Computed values

| Crystal | System | Functional | Remark | Energy relative to the wurtzite film [meV per formula unit] |
|---|---|---|---|---|
| layered hexagonal (held flat) AlN with Zn on 8.33% of the cation sites and Hf on 8.33% of the cation sites | clamped to the wurtzite phase's (0001) plane at 0% biaxial strain, one quasi-random Al40Zn4Hf4N48 cell | HSE06 on r²SCAN+rVV10 geometries | not checked against measurements | 357.8 |